DFT results

* In2MnZnF6 (space group Fm-3m, #225): PBEsol largest spin moment on one atom 4.326 μB
* Ga4C3 (space group R-3m): r2SCAN volume 12.3 Å³/atom